Computed values

monoclinic Hg2Te3Zn [C2, monoclinic], under uniaxial strain of +1% in the [100] direction, other dimensions fixed
functional: r2SCAN+SOC
hole mass (harmonic mean over directions): 0.511 m_e

rhombohedral CoRuSi4 [R-3m, rhombohedral]
functional: LDA
volume: 13.4 Å³ per atom

orthorhombic GeSiSn2Te8 [Pmmm, orthorhombic]
functional: LAK
remark: doubtful: it includes the strain energy of another functional's geometry
formation energy: 0.31 eV per atom

orthorhombic BST 50/50 [Amm2, orthorhombic], +1.2% biaxial strain parallel to (001)
functional: PBEsol
longest distance from O to its first shell of neighbours: 2.086 Å
strain normal to the (001) plane: -0.650 %